Calculated properties

| formula | symmetry | case | theory | remark | result | measured |
|---|---|---|---|---|---|---|
| Lu4As3P | Pm-3m | - | DFT (PBE) | doubtful | shear modulus (Hill average) 48.24 GPa; Young's modulus (Hill average) 121.8 GPa; elastic constant C11 191.1 GPa; elastic constant C12 32.38 GPa; elastic constant C44 34.15 GPa; Poisson's ratio (Hill average) 0.262 | - |
| Ir3Si | Pm-3m, #221 | lattice fixed to that of Ni3Si | DFT (PBE) | without LO-TO splitting | highest zone-center phonon frequency 407 cm-1 | - |
| SnSi3C4 | P3m1 | -3% biaxial strain in the (0001) plane | GW (G₀W₀@PBE) | - | calculated band gap 1.3 eV | - |
| VNiSi | F-43m | - | DFT (PBEsol) | - | density of states within about 0.2 eV of the Fermi level 1.320 states/eV per atom; mean Fermi velocity 1.517 10⁵ m/s; spin polarisation near the Fermi level 73.70 %; largest spin moment on one atom 0.641 μB | - |
| anatase TiO2 | - | - | DFT (PBEsol) | - | mean electron effective mass 0.56 m_e | electron mass 1 m_e (anatase, smallest effective mass, slightly oxygen-deficient) |
| Fe3Al | Fm-3m | - | DFT (PBE) | - | net magnetic moment 1.5 μB/atom | saturation moment per atom 1.3 μB |
| CuCrO2 | C2/m | - | DFT (PBE) | - | net magnetic moment 0.0 μB/atom | - |
| ZrK2O3 | Pnma, #62 | +6.75% shear, axes [001] and [010] | DFT (LDA) | - | hole mass (harmonic mean over directions) 2.471 m_e | - |
| orthorhombic TiNiSi | Pnma | -1% biaxial strain in the (010) plane | DFT (PBEsol) | - | longest distance from Si to its first shell of neighbours 2.609 Å; strain normal to the (010) plane 0.923 % | - |
| BiAu2Pd | P3m1, #156 | 8 GPa | DFT (r2SCAN) | - | lattice constant a 3.183 Å; density 15.49 g/cm³; mean distance from the Bi site to its 12 nearest neighbours 3.054 Å | - |
| TiHfSrBaO6 | P4/nmm, #129 | - | SevenNet-0 (machine-learned potential) | - | bulk modulus 162 GPa | - |
| Al3Y2B3N8 | Pm, #6 | - | DFT (r2SCAN) | doubtful | mean electron effective mass 0.45 m_e | - |